Calculated properties

r2SCAN + spin-orbit coupling gives ZnB₃O₄(OH)₃ (P2₁/c) an energy separation of the spin-split valence bands of 0.00 meV, a linear-in-k valence-band spin-splitting parameter of 0.00 eV Å, a spin-orbit-induced spin splitting in the conduction band of 0.00 meV and a spin-splitting parameter α of the conduction band of 0.00 eV Å.
r²SCAN predicts that VMoMn4 (C2) has an average net Bader charge per V atom of 0.88 e, an average net Bader charge per Mo atom of -0.07 e and an average net Bader charge per Mn atom of -0.20 e.
r²SCAN predicts that Au8Sn3Bi3 (C2/m) has a formation energy per atom of 0.0 eV/atom.
r2SCAN+rVV10 predicts that CmCl<sub>5</sub> (P-1) has a valence band DOS mass of 12 m₀, a N<sub>v</sub> at 300 K of 1.1e+21 cm^-3 and an energy separation to the next valence band of the same spin of 0.00 eV.
r²SCAN gives Zr<sub>2</sub>Ti<sub>5</sub>Ni<sub>2</sub>Zn (P4/mbm) a V/N of 17 A^3/atom.
r²SCAN gives Ti<sub>5</sub>RhGa<sub>6</sub> (Immm) an ε<sub>2</sub>^inter(3 eV) of 12 and an ε<sub>2</sub>^inter(5 eV) of 12.
r2SCAN+rVV10 gives CaAl<sub>2</sub>Te<sub>4</sub> (I422) a m<sub>e</sub>* in the ab plane of 0.32 m₀ and an electron effective mass m<sub>e</sub>* along the c direction of 0.27 m₀.
r2SCAN+U predicts that CaCrF<sub>5</sub> (P2<sub>1</sub>2<sub>1</sub>2<sub>1</sub>) has a chromium 3d occupation number per atom of 3.8, a mean energy of the filled chromium 3d states measured from the valence band edge of -2.13 eV, a fluorine 2p occupation number per atom of 5.7 and a mean energy of the filled fluorine 2p states measured from the valence band edge of -3.64 eV.
r2SCAN+rVV10 gives AgInAl4Se8 (C2) a bulk elastic modulus of 41 GPa.
r²SCAN gives Mg<sub>2</sub>HfZr<sub>4</sub> (Cmmm) a V/N of 24 A^3/atom.
r²SCAN predicts that Rb<sub>3</sub>PbMg<sub>2</sub>F<sub>9</sub> (P-3m1) has a V/N of 16 A^3/atom.
r2SCAN+rVV10 predicts that LiUBr<sub>2</sub>Cl<sub>4</sub> (C2) has a V<sub>zz</sub>(Li) of -0.039 ×10²¹ V/m², an EFG asymmetry parameter η at the Li site of 0.20, a size of the Li NMR quadrupolar coupling C<sub>Q</sub> of 0.038 MHz, a position of the highest-frequency peak in the lithium NQR spectrum of 0.019 MHz, a V<sub>zz</sub>(Br) of 11.3 ×10²¹ V/m² and an EFG asymmetry parameter η at the Br site of 0.67.
r2SCAN+rVV10 predicts that Cs<sub>2</sub>Zn<sub>5</sub>(HPO<sub>4</sub>)<sub>6</sub>·4H<sub>2</sub>O (P-1) has an energy spacing of the two uppermost valence bands of 0.01 eV.
r²SCAN gives CsCuMgF<sub>6</sub> (Imma) a closest Cu–F contact distance of 1.87 Å, a closest Mg–F contact distance of 1.94 Å and a closest Cs–F contact distance of 3.05 Å.
r2SCAN+rVV10 gives Ba<sub>2</sub>Ag<sub>3</sub>ZnSb<sub>4</sub> (P-4m2) a density of states at the Fermi energy including spin-orbit interaction of 0.17 per eV per atom.
r2SCAN+rVV10 predicts that K<sub>4</sub>CaCl<sub>6</sub> (R-3c) has a m<sub>e</sub>* of 0.47 m₀.